Relaxed structures from a DFT study of an O vacancy near the interface of Hf0.5Zr0.5O2/SiO2 on Si(001)

They can include metastable forms and reference structures, such as a clean host or a free molecule. Learned potentials proposed many of the starting structures, and made any amorphous part.

A periodic cell (H4Hf17O129Si122Zr16, charge +1, net moment 1 μB), relaxed in r2SCAN:
288
Lattice="10.8885 0 0 0 10.8885 0 1.0861 -0.355 38.0228" pbc="T T T"
O 2.851 2.743 0.108
O 8.317 8.124 0.174
Si 4.028 3.87 0.267
Si 9.454 9.286 0.26
Si 1.595 1.739 0.39
Si 2.007 7.071 0.388
Si 4.109 9.405 0.418
Si 7.203 6.979 0.48
Si 7.508 1.814 0.583
Si 9.181 3.589 0.598
Si 0.238 8.167 1.541
Si 2.827 0.069 1.608
Si 5.666 2.801 1.648
Si 8.48 0.031 1.719
Si 3.03 5.473 1.717
Si 5.637 8.202 1.735
Si 0.107 2.77 1.834
Si 8.31 5.399 1.788
Si 4.268 1.395 2.974
Si 9.782 6.808 2.995
Si 1.529 9.548 2.997
Si 7.032 9.58 3.048
Si 1.56 4.165 3.064
Si 4.346 6.814 3.126
Si 9.789 1.308 3.189
Si 6.925 4.121 3.153
Si 5.626 0.039 4.381
Si 8.349 2.72 4.433
Si 2.927 2.751 4.379
Si 0.212 5.5 4.435
Si 2.912 8.201 4.382
Si 8.402 8.177 4.373
Si 0.256 -0.038 4.496
Si 5.646 5.479 4.537
Si 1.605 1.384 5.794
Si 6.981 1.376 5.779
Si 4.251 4.092 5.807
Si 9.73 4.104 5.774
Si 7.056 6.848 5.811
Si 1.566 6.856 5.781
Si 9.733 9.51 5.8
Si 4.282 9.555 5.764
Si 8.357 0.011 7.116
Si 0.209 2.74 7.135
Si 5.638 2.738 7.145
Si 2.905 5.483 7.138
Si 5.656 8.203 7.142
Si 2.949 0.027 7.168
Si 8.392 5.459 7.17
Si 0.204 8.169 7.169
Si 4.313 1.387 8.534
Si 9.713 1.372 8.482
Si 1.557 4.125 8.497
Si 6.999 4.092 8.51
Si 4.286 6.821 8.498
Si 9.743 6.817 8.547
Si 1.568 9.538 8.513
Si 7.02 9.563 8.509
Si 11.053 -0.006 9.841
Si 2.95 2.795 9.844
Si 5.683 0.028 9.889
Si 8.348 2.713 9.867
Si 11.097 5.45 9.899
Si 5.639 5.458 9.867
Si 2.944 8.185 9.876
Si 8.363 8.196 9.879
Si 1.562 1.392 11.091
Si 9.689 4.088 11.216
Si 1.582 6.822 11.244
Si 6.977 6.84 11.219
Si 4.342 9.537 11.229
Si 7.021 1.365 11.301
Si 4.306 4.119 11.282
Si 9.702 9.549 11.275
Si 2.949 0.089 12.433
Si 11.08 2.669 12.468
Si 2.965 5.52 12.643
Si 8.325 5.484 12.558
Si 11.096 8.179 12.593
Si 8.326 -0.033 12.712
Si 5.664 2.742 12.661
Si 5.673 8.179 12.664
Si 1.541 4.053 13.779
Si 1.649 9.601 13.784
Si 4.276 1.323 13.947
Si 9.781 1.335 13.94
Si 9.704 6.823 13.934
Si 6.991 4.164 14.005
Si 4.255 6.913 14.106
Si 7.001 9.485 14.178
Si 2.621 2.491 15.116
Si 8.707 3.019 15.129
Si 10.916 5.21 15.09
Si 0.531 0.175 15.199
Si 3.292 8.796 15.245
Si 5.1 10.418 15.255
Si 5.839 5.747 15.389
Si 8.216 7.834 15.48
O 1.557 1.365 15.64
O 9.818 4.11 15.688
O 7.036 6.763 15.854
H 0.778 5.866 16.187
O 8.059 2.255 16.414
O 3.056 3.171 16.54
O 11.209 10.276 16.647
H 5.353 -0.044 16.666
O 5.121 5.315 16.8
O 2.544 8.724 16.757
O 8.936 8.108 16.948
Si 1.282 9.346 17.563
Si 7.804 2.657 17.947
Si 2.48 3.383 18.025
O 6.362 3.392 18.038
O 0.985 4.017 18.035
O 9.972 5.913 18.061
Si 5.258 4.556 18.215
Si 9.785 7.513 18.198
O 11.255 8.206 18.234
O 9.137 3.457 18.448
Si 10.407 4.464 18.65
O 7.557 1.295 18.744
O 3.748 4.131 18.725
O 2.287 1.937 18.797
O 1.933 10.217 18.831
O 5.888 5.47 19.394
Si 2.43 0.605 19.609
O 9.039 7.815 19.625
O 6.778 10.018 19.955
Si 7.591 0.537 20.147
O 10.668 4.562 20.234
O 9.215 0.462 20.48
Si 6.333 5.132 20.927
O 3.153 0.587 20.975
O 7.796 4.512 21.202
Si 9.235 8.015 21.22
Hf 6.018 8.732 21.238
O 6.955 1.326 21.407
O 5.21 4.11 21.556
O 6.327 6.647 21.553
O 10.322 9.067 21.637
O 3.246 5.743 21.85
Si 9.907 0.827 21.892
Zr 9.727 4.452 21.921
O 4.152 8.249 21.889
O 9.387 6.614 22.048
O 7.864 8.526 22.012
O 11.468 0.359 22.08
O 1.544 7.706 22.215
O 2.705 3.151 22.311
Si 3.83 4.314 22.345
O 9.915 2.435 22.373
Si 3.025 7.221 22.448
O 5.75 10.085 22.655
Hf 2.742 1.111 23.029
O 8.937 0.329 23.136
O 11.298 4.906 23.235
Zr 0.699 9.285 23.156
Hf 6.789 0.861 23.311
O 2.633 9.916 23.281
Zr 7.627 6.78 23.36
O 5.017 1.839 23.564
O 6.427 5.168 23.785
O 1.173 1.883 24.008
O 3.841 4.497 24.019
O 8.865 5.057 23.971
O 3.402 7.254 24.116
O 5.926 7.735 24.242
Zr 4.488 9.325 24.153
Hf 1.731 3.825 24.329
Hf 10.09 1.587 24.606
O 7.921 2.166 24.581
Zr 10.512 6.097 24.843
O 8.81 7.551 24.843
O 11.548 7.889 24.758
O 10.741 10.586 24.889
O 3.398 0.462 25.021
Hf 5.031 5.99 25.012
O 6.083 10.614 25.101
Zr 7.55 4.031 25.155
Zr 4.35 2.347 25.46
O 10.825 3.378 25.511
O 1.476 5.584 25.575
O 5.618 3.962 25.951
O 2.589 3.085 26.091
Hf 2.241 7.425 26.094
O 3.793 8.939 26.107
O 6.85 6.101 26.27
O 3.889 6.148 26.628
O 8.435 9.785 26.607
O 9.773 5.986 26.717
O 9.774 1.409 26.811
Hf 8.308 7.619 26.818
Zr 2.954 -0.247 26.948
O 1.321 9.169 26.94
Hf 10.415 10.261 26.874
O 1.315 0.825 27.002
Zr 6.525 10.456 27.035
O 7.974 3.746 27.077
O 4.699 1.044 27.232
Hf 0.914 2.774 27.311
O 6.492 8.506 27.567
O 10.002 8.131 27.906
Zr 6.506 4.944 27.999
O 7.212 1.122 28.142
O 1.968 6.971 28.144
O 10.312 3.857 28.329
Hf 8.828 2.396 28.385
O 2.176 3.845 28.481
O 4.854 3.751 28.51
Zr 3.347 5.509 28.601
O 8.012 6.249 28.645
Hf 9.914 5.794 28.828
O 10.553 10.427 28.938
O 5.234 6.346 29.012
O 2.64 9.819 28.993
Zr 5.561 1.996 29.132
Zr 11.696 8.555 29.052
O 5.37 10.309 29.293
O 0.896 1.905 29.441
O 7.28 3.431 29.435
Hf 5.834 8.228 29.479
O 3.77 1.49 29.907
O 10.988 6.948 30.115
O 9.199 1.848 30.307
Hf 2.358 2.95 30.324
O 2.946 5.1 30.497
O 7.462 8.282 30.454
Hf 3.671 10.36 30.515
Zr 10.869 0.51 30.685
O 9.533 4.668 30.802
O 4.478 8.511 30.953
O 11.687 9.365 30.982
O 5.822 2.516 31.269
Zr 7.897 3.233 31.467
O 2 0.876 31.624
O 1.038 3.677 31.729
Si 10.562 4.502 32.029
Si 7.723 8.432 32.04
O 7.053 4.956 32.114
O 3.485 3.337 32.175
O 2.397 7.224 32.314
O 9.166 7.845 32.336
Hf 11.146 7.87 32.25
O 9.871 0.17 32.41
O 7.461 9.978 32.413
Si 4.849 2.585 32.581
Zr 2.519 5.178 32.578
O 7.755 1.722 32.726
O 11.223 5.818 32.678
O 3.203 9.835 32.699
O 6.494 7.608 32.813
O 4.311 1.083 32.931
Si 8.389 0.275 33.041
Si 2.779 0.477 33.023
O 4.728 5.961 33.043
Hf 4.05 7.965 33.038
O 9.746 3.596 33.135
Si 6.38 5.955 33.163
O 5.454 3.315 33.907
O 11.202 8.738 34.014
O 1.953 0.79 34.34
O 2.424 5.243 34.529
O 7.209 5.848 34.561
O 8.242 0.085 34.655
Si 9.983 3.446 34.801
O 3.405 7.657 34.887
O 11.51 2.879 35.116
O 8.782 2.528 35.334
O 9.654 4.929 35.341
O 9.262 7.485 35.314
O 3.486 2.56 35.371
Si 5.112 2.82 35.447
Si 1.964 1.954 35.489
Si 8.498 6.073 35.544
Si 2.44 6.502 35.549
Si 10.748 8.172 35.455
O 6.191 1.593 35.613
Si 7.802 1.268 35.665
O 11.822 7.024 35.831
O 5.43 3.839 36.68
O 10.794 9.264 36.682
O 1.879 1.266 36.953
O 2.879 5.927 36.998
O 7.874 6.006 37.04
O 8.154 0.809 37.158
H 5.842 9.619 37.228
H 10.74 3.642 37.281
O 4.108 7.918 37.963

A periodic cell (H4Hf17O129Si122Zr16, charge +1, net moment 1 μB), relaxed in r2SCAN:
288
Lattice="10.8885 0 0 0 10.8885 0 1.0861 -0.355 38.0228" pbc="T T T"
O 2.866 2.747 0.115
O 8.329 8.128 0.17
Si 4.045 3.872 0.271
Si 9.467 9.289 0.256
Si 1.612 1.741 0.398
Si 2.019 7.073 0.394
Si 4.119 9.407 0.414
Si 7.217 6.98 0.472
Si 7.524 1.816 0.584
Si 9.196 3.591 0.598
Si 0.248 8.171 1.54
Si 2.842 0.07 1.609
Si 5.681 2.802 1.649
Si 8.495 0.033 1.718
Si 3.045 5.476 1.719
Si 5.649 8.204 1.727
Si 0.12 2.774 1.835
Si 8.322 5.402 1.784
Si 4.281 1.398 2.973
Si 9.792 6.813 2.991
Si 1.54 9.552 2.994
Si 7.042 9.583 3.041
Si 1.572 4.169 3.062
Si 4.359 6.819 3.124
Si 9.8 1.312 3.188
Si 6.938 4.125 3.15
Si 5.637 0.041 4.377
Si 8.359 2.724 4.43
Si 2.937 2.754 4.375
Si 0.223 5.504 4.431
Si 2.922 8.205 4.378
Si 8.411 8.181 4.367
Si 0.268 -0.034 4.492
Si 5.658 5.483 4.533
Si 1.615 1.389 5.789
Si 6.989 1.38 5.773
Si 4.26 4.097 5.8
Si 9.74 4.109 5.769
Si 1.575 6.861 5.775
Si 7.066 6.853 5.806
Si 9.742 9.515 5.792
Si 4.291 9.559 5.759
Si 8.366 0.015 7.108
Si 0.218 2.745 7.128
Si 5.643 2.741 7.137
Si 2.915 5.488 7.13
Si 5.665 8.207 7.135
Si 2.957 0.031 7.16
Si 8.4 5.464 7.163
Si 0.211 8.174 7.16
Si 4.319 1.391 8.527
Si 9.719 1.379 8.474
Si 1.566 4.131 8.487
Si 7.003 4.098 8.498
Si 4.294 6.827 8.492
Si 9.75 6.824 8.538
Si 1.572 9.543 8.501
Si 7.028 9.567 8.499
Si 11.057 -0.002 9.829
Si 2.956 2.8 9.835
Si 5.692 0.031 9.877
Si 8.35 2.722 9.854
Si 5.648 5.462 9.858
Si 11.105 5.456 9.886
Si 2.948 8.192 9.864
Si 8.367 8.2 9.871
Si 1.562 1.399 11.077
Si 9.689 4.1 11.197
Si 1.586 6.829 11.231
Si 6.984 6.842 11.213
Si 4.349 9.541 11.214
Si 7.024 1.372 11.289
Si 4.315 4.122 11.272
Si 9.703 9.556 11.265
Si 2.962 0.103 12.41
Si 11.065 2.673 12.444
Si 2.97 5.523 12.623
Si 8.34 5.495 12.555
Si 11.097 8.186 12.579
Si 8.324 -0.025 12.7
Si 5.674 2.747 12.655
Si 5.669 8.176 12.653
Si 1.527 4.061 13.737
Si 1.659 9.612 13.747
Si 4.274 1.336 13.94
Si 9.772 1.348 13.933
Si 9.708 6.843 13.94
Si 7.014 4.161 13.996
Si 4.259 6.899 14.099
Si 6.986 9.496 14.157
Si 2.606 2.515 15.083
Si 10.931 5.224 15.074
Si 0.539 0.191 15.153
Si 8.721 3.03 15.155
Si 3.284 8.784 15.212
Si 5.084 10.42 15.243
Si 5.86 5.732 15.374
Si 8.198 7.866 15.467
O 1.563 1.375 15.629
O 9.848 4.116 15.683
O 7.034 6.776 15.834
H 0.828 5.866 16.155
O 8.089 2.307 16.47
O 3.024 3.259 16.48
O 11.18 10.263 16.576
H 5.342 -0.052 16.656
O 2.503 8.683 16.706
O 5.195 5.248 16.791
O 8.876 8.185 16.945
Si 1.243 9.327 17.492
O 9.91 5.955 17.929
Si 7.87 2.673 18.02
Si 2.483 3.441 17.98
O 0.999 4.088 18.052
O 6.405 3.362 18.162
Si 5.298 4.539 18.232
Si 9.731 7.546 18.17
O 11.208 8.226 18.205
O 9.194 3.499 18.51
Si 10.419 4.578 18.634
O 2.296 1.957 18.682
O 3.772 4.126 18.702
O 1.904 10.229 18.729
O 7.704 1.283 18.798
O 5.881 5.502 19.396
Si 2.368 0.628 19.491
O 9.004 7.805 19.62
O 6.607 10.033 19.908
Si 7.476 0.503 20.175
O 10.694 4.901 20.18
O 9.006 0.211 20.726
O 2.896 0.589 20.937
Si 6.346 5.148 20.922
O 7.815 4.564 21.188
Si 9.227 8.042 21.213
Hf 5.986 8.715 21.236
O 6.826 1.351 21.383
O 5.244 4.104 21.556
O 6.326 6.658 21.564
O 10.395 9.015 21.586
O 9.947 2.553 21.783
Zr 9.777 4.535 21.854
O 3.279 5.723 21.852
O 4.135 8.228 21.907
Si 9.708 0.973 21.956
O 7.858 8.584 22.004
O 9.357 6.661 22.09
O 1.543 7.646 22.222
O 2.712 3.17 22.322
Si 3.864 4.302 22.349
O 11.097 0.364 22.508
Si 3.022 7.185 22.46
O 5.662 10.084 22.624
Hf 2.872 1.105 22.998
Zr 0.685 9.216 23.176
Hf 6.612 0.884 23.301
O 11.314 4.846 23.276
O 2.595 9.925 23.258
O 8.786 0.96 23.385
O 4.784 1.751 23.35
Zr 7.619 6.767 23.37
O 6.397 5.194 23.811
O 1.354 1.881 24.029
O 3.903 4.482 24.029
O 8.853 4.958 23.971
O 3.388 7.231 24.132
Zr 4.452 9.287 24.155
O 5.926 7.741 24.26
Hf 1.821 3.833 24.382
Hf 10.436 1.386 24.67
O 6.821 2.232 24.825
O 11.54 7.797 24.751
Zr 10.499 6.02 24.866
O 8.813 7.483 24.86
O 10.74 10.354 24.94
O 3.433 0.457 25.023
Hf 5.017 6.015 25.071
O 6.015 10.533 25.06
Zr 7.45 4.046 25.188
Zr 4.513 2.329 25.426
O 10.909 3.273 25.54
O 1.48 5.534 25.628
O 2.697 3.046 26.127
O 5.514 4.134 26.116
Hf 2.202 7.42 26.123
O 3.733 8.949 26.103
O 6.875 6.094 26.29
O 8.372 9.725 26.553
O 9.666 1.31 26.732
O 3.862 6.241 26.672
O 1.223 0.831 26.849
O 9.811 5.978 26.767
Hf 8.291 7.584 26.837
Zr 2.905 -0.223 26.903
Hf 10.324 10.174 26.939
O 1.294 9.159 26.963
Zr 6.484 10.437 27.002
O 7.97 3.719 27.08
O 4.713 1.006 27.241
Hf 0.998 2.786 27.337
O 6.457 8.499 27.58
O 9.976 8.195 27.896
Zr 6.495 4.902 28.041
O 7.219 1.055 28.158
O 1.938 6.967 28.177
Hf 8.831 2.34 28.337
O 10.328 3.797 28.318
O 2.198 3.899 28.505
O 4.853 3.725 28.627
Zr 3.366 5.547 28.629
O 8.03 6.221 28.661
Hf 9.919 5.729 28.856
O 5.263 6.341 29.028
O 2.636 9.838 28.968
O 10.563 10.443 28.963
Zr 11.704 8.549 29.061
Zr 5.578 1.936 29.157
O 1.004 1.876 29.403
O 7.307 3.378 29.432
O 5.373 10.311 29.353
Hf 5.843 8.237 29.502
O 3.789 1.467 29.942
O 10.961 6.949 30.11
O 9.26 1.84 30.281
Hf 2.424 2.968 30.321
O 2.958 5.138 30.522
O 7.487 8.293 30.452
Hf 3.645 10.337 30.519
Zr 10.912 0.529 30.691
O 9.567 4.637 30.803
O 4.45 8.478 30.947
O 11.74 9.354 30.985
O 5.861 2.477 31.289
Zr 7.928 3.208 31.454
O 2.025 0.864 31.648
O 1.071 3.647 31.719
Si 10.6 4.474 32.03
Si 7.752 8.419 32.039
O 7.074 4.932 32.105
O 3.535 3.345 32.165
Hf 11.171 7.857 32.249
O 2.411 7.218 32.346
O 9.189 7.82 32.336
O 9.91 0.151 32.405
O 7.497 9.959 32.435
Si 4.883 2.575 32.593
Zr 2.551 5.171 32.594
O 7.808 1.706 32.721
O 11.254 5.798 32.666
O 3.239 9.83 32.724
O 6.514 7.589 32.794
Si 8.432 0.259 33.046
Si 2.807 0.47 33.046
O 4.329 1.09 32.974
O 4.749 5.949 33.048
Hf 4.073 7.957 33.048
O 9.784 3.579 33.14
Si 6.404 5.936 33.152
O 5.483 3.316 33.916
O 11.216 8.734 34.009
O 1.971 0.78 34.359
O 2.442 5.235 34.545
O 7.237 5.839 34.549
O 8.283 0.084 34.661
Si 10.01 3.442 34.806
O 3.434 7.646 34.899
O 11.536 2.877 35.126
O 8.805 2.53 35.342
O 9.68 4.929 35.337
O 9.28 7.484 35.312
O 3.51 2.556 35.38
Si 1.987 1.951 35.499
Si 5.136 2.815 35.452
Si 8.52 6.069 35.537
Si 10.765 8.173 35.453
O 6.218 1.587 35.613
Si 2.458 6.498 35.558
Si 7.829 1.266 35.667
O 11.842 7.028 35.831
O 5.454 3.834 36.685
O 10.809 9.267 36.678
O 1.898 1.265 36.963
O 2.888 5.922 37.009
O 7.892 6.003 37.032
O 8.175 0.807 37.162
H 5.85 9.622 37.222
H 10.754 3.646 37.281
O 4.116 7.921 37.963

A periodic cell (H4Hf17O129Si122Zr16, charge +2), relaxed in r2SCAN:
288
Lattice="10.8885 0 0 0 10.8885 0 1.0861 -0.355 38.0228" pbc="T T T"
O 2.865 2.736 0.089
O 8.329 8.106 0.181
Si 4.039 3.864 0.277
Si 9.465 9.267 0.299
Si 1.613 1.729 0.387
Si 2.017 7.051 0.408
Si 4.115 9.385 0.412
Si 7.217 6.96 0.495
Si 7.519 1.796 0.585
Si 9.189 3.571 0.595
Si 2.838 0.053 1.6
Si 5.674 2.782 1.645
Si 0.247 8.143 1.559
Si 8.482 0.016 1.732
Si 3.039 5.455 1.732
Si 5.642 8.185 1.732
Si 0.116 2.754 1.826
Si 8.322 5.378 1.793
Si 4.273 1.378 2.969
Si 9.788 6.786 3.003
Si 1.541 9.536 2.994
Si 7.032 9.561 3.05
Si 1.561 4.146 3.065
Si 4.355 6.8 3.128
Si 9.798 1.296 3.187
Si 6.932 4.101 3.15
Si 5.626 0.021 4.377
Si 2.928 2.731 4.373
Si 8.353 2.702 4.428
Si 0.216 5.478 4.438
Si 2.918 8.186 4.377
Si 8.404 8.158 4.37
Si 5.652 5.46 4.532
Si 0.263 10.833 4.489
Si 1.607 1.365 5.787
Si 6.982 1.359 5.769
Si 4.251 4.075 5.795
Si 9.729 4.084 5.77
Si 1.571 6.842 5.771
Si 7.058 6.828 5.805
Si 4.282 9.537 5.758
Si 9.737 9.494 5.788
Si 8.359 -0.007 7.101
Si 0.206 2.719 7.124
Si 5.633 2.719 7.13
Si 2.908 5.469 7.124
Si 5.656 8.183 7.131
Si 2.947 0.006 7.157
Si 8.389 5.439 7.161
Si 0.207 8.153 7.155
Si 4.311 1.367 8.517
Si 9.709 1.353 8.471
Si 1.554 4.11 8.473
Si 6.989 4.072 8.494
Si 4.286 6.805 8.489
Si 9.743 6.8 8.526
Si 1.566 9.52 8.502
Si 7.023 9.544 8.486
Si 11.047 -0.028 9.828
Si 8.332 2.692 9.848
Si 2.942 2.776 9.814
Si 5.688 0.008 9.862
Si 5.635 5.438 9.856
Si 11.091 5.431 9.872
Si 2.943 8.17 9.864
Si 8.362 8.177 9.854
Si 1.55 1.385 11.064
Si 9.67 4.077 11.18
Si 1.571 6.801 11.217
Si 6.983 6.822 11.195
Si 4.353 9.525 11.206
Si 7.012 1.339 11.287
Si 4.292 4.089 11.255
Si 9.69 9.527 11.258
Si 2.965 0.098 12.388
Si 11.038 2.652 12.428
Si 8.328 5.471 12.542
Si 5.647 2.716 12.637
Si 2.941 5.483 12.605
Si 5.685 8.157 12.638
Si 11.085 8.155 12.566
Si 8.314 -0.061 12.7
Si 1.486 4.033 13.732
Si 1.662 9.594 13.697
Si 4.26 1.318 13.948
Si 9.76 1.32 13.923
Si 9.71 6.801 13.934
Si 6.984 4.134 13.964
Si 4.258 6.862 14.037
Si 7.001 9.457 14.181
Si 0.541 0.154 15.116
Si 2.566 2.493 15.072
Si 8.665 2.989 15.127
Si 10.881 5.165 15.101
Si 3.299 8.738 15.126
Si 5.078 10.384 15.226
Si 5.83 5.706 15.339
Si 8.212 7.784 15.485
O 1.557 1.329 15.657
O 9.77 4.078 15.699
O 7.015 6.725 15.819
H 0.708 5.779 16.25
O 7.971 2.263 16.418
O 2.927 3.354 16.429
O 11.156 10.142 16.498
O 2.514 8.572 16.612
H 5.289 -0.114 16.657
O 5.137 5.267 16.766
O 8.907 7.946 16.998
Si 1.243 9.196 17.37
Si 7.772 2.63 17.964
Si 2.473 3.449 17.955
O 11.279 8.073 18.135
O 6.378 3.428 18.162
O 0.978 4.007 18.224
Si 5.265 4.595 18.214
Si 9.796 7.429 18.241
O 9.934 5.829 18.38
O 2.389 1.886 18.5
O 9.143 3.343 18.472
O 1.885 10.126 18.603
O 7.492 1.25 18.738
O 3.751 4.134 18.695
Si 10.375 4.337 18.853
Si 2.377 0.548 19.266
O 5.842 5.583 19.374
O 9.155 7.96 19.67
O 6.41 10.016 19.868
Si 7.3 0.471 20.106
O 10.538 4.205 20.457
O 8.86 0.133 20.556
O 2.846 0.541 20.741
Si 6.263 5.236 20.913
O 7.72 4.616 21.202
Hf 5.772 8.711 21.19
Si 9.135 8.028 21.262
O 3.866 8.28 21.343
O 6.691 1.291 21.364
O 5.131 4.201 21.491
O 6.187 6.707 21.621
O 3.057 5.85 21.714
O 7.739 8.558 21.941
O 10.1 9.22 21.906
Si 9.513 -0.092 21.99
Zr 9.531 4.462 22.124
O 9.388 6.674 22.088
O 2.68 3.263 22.175
Si 3.736 4.484 22.212
O 1.41 7.85 22.249
Si 2.93 7.36 22.287
O 10.927 0.556 22.432
Hf 2.802 1.226 22.639
O 5.498 9.983 22.691
O 8.541 0.195 23.255
Hf 6.576 0.759 23.267
O 11.244 4.899 23.286
O 2.627 10.143 23.309
O 9.117 2.873 23.448
Zr 0.793 9.37 23.402
O 4.54 1.598 23.467
Zr 7.549 6.941 23.485
O 6.404 5.224 23.746
O 1.425 1.941 23.876
O 3.795 4.668 23.871
O 3.464 7.447 23.907
O 8.799 5.306 24.061
Hf 1.812 3.959 24.329
Hf 10.401 1.633 24.414
O 5.922 7.798 24.381
Zr 4.415 9.466 24.438
O 6.697 2.144 24.721
Zr 10.517 6.222 24.81
O 8.892 7.734 24.846
O 0.755 7.99 24.876
O 10.807 10.58 24.933
Zr 7.513 3.96 24.981
Hf 5.005 6.016 24.99
O 6.093 10.509 25.176
O 3.557 0.273 25.417
O 11.075 3.269 25.506
O 1.503 5.62 25.535
Zr 4.61 2.205 25.553
O 2.814 3.019 25.928
O 5.557 4.094 25.941
O 6.951 6.126 26.186
Hf 2.225 7.407 26.284
O 3.78 8.814 26.323
O 3.854 6.152 26.613
O 9.881 6.033 26.665
O 8.562 9.814 26.712
O 9.902 1.466 26.831
Hf 8.396 7.634 26.838
O 7.986 3.652 26.919
Hf 10.504 10.38 26.954
O 1.473 0.809 27.104
O 1.355 9.187 27.12
Zr 6.649 10.465 27.135
O 4.946 1.168 27.296
Hf 1.048 2.749 27.314
Zr 3.07 10.553 27.258
O 6.619 8.489 27.579
Zr 6.608 4.944 27.879
O 10.021 8.003 28.079
O 1.938 6.882 28.234
O 7.354 1.091 28.29
O 10.429 3.907 28.273
Hf 8.935 2.459 28.381
O 2.375 3.731 28.43
O 4.968 3.79 28.497
Zr 3.439 5.458 28.623
O 8.087 6.2 28.59
Hf 10.009 5.844 28.846
O 5.293 6.333 28.957
O 10.554 10.426 29
O 5.301 10.183 29.077
Zr 5.687 2.082 29.154
Zr 11.67 8.555 29.199
O 2.603 9.76 29.257
O 7.39 3.498 29.393
O 0.936 1.917 29.459
Hf 5.893 8.174 29.468
O 3.877 1.463 29.872
O 11.049 6.918 30.233
O 9.269 1.9 30.315
Hf 2.422 2.907 30.343
O 2.978 5.05 30.485
O 7.513 8.229 30.462
Hf 3.8 10.373 30.608
Zr 10.889 0.537 30.747
O 9.608 4.684 30.793
O 4.637 8.553 31.012
O 11.557 9.378 31.095
O 5.873 2.586 31.256
Zr 7.968 3.275 31.474
O 2.071 0.876 31.614
O 1.091 3.662 31.732
Si 10.621 4.492 32.034
O 7.115 4.992 32.113
Si 7.757 8.428 32.05
O 3.528 3.318 32.19
O 2.455 7.217 32.313
Hf 11.156 7.844 32.342
O 7.523 9.997 32.344
O 9.181 7.823 32.395
O 9.902 0.273 32.471
Si 4.91 2.593 32.584
Zr 2.565 5.169 32.599
O 7.742 1.741 32.699
O 11.279 5.784 32.732
O 3.242 9.83 32.707
O 4.383 1.059 32.863
O 6.53 7.628 32.853
Si 8.393 0.307 33.04
Si 2.833 0.481 33.03
O 4.776 5.957 33.04
O 9.768 3.584 33.112
Hf 4.098 7.951 33.078
Si 6.43 5.967 33.178
O 5.494 3.313 33.916
O 11.227 8.756 34.071
O 2.002 0.795 34.333
O 2.48 5.235 34.538
O 8.196 0.076 34.638
O 7.239 5.841 34.577
Si 10.002 3.427 34.792
O 3.443 7.64 34.91
O 11.535 2.871 35.091
O 8.801 2.501 35.304
O 9.675 4.91 35.327
O 9.296 7.468 35.34
O 3.51 2.568 35.351
Si 1.99 1.96 35.489
Si 5.132 2.831 35.463
Si 10.775 8.164 35.504
O 6.199 1.597 35.63
Si 8.529 6.058 35.564
Si 2.473 6.485 35.576
Si 7.806 1.259 35.672
O 11.854 7.004 35.833
O 5.443 3.853 36.688
O 10.827 9.251 36.724
O 1.9 1.264 36.941
O 2.898 5.896 37.016
O 7.902 5.976 37.052
O 8.181 0.793 37.152
H 5.844 9.591 37.215
H 10.735 3.618 37.27
O 4.108 7.899 37.964
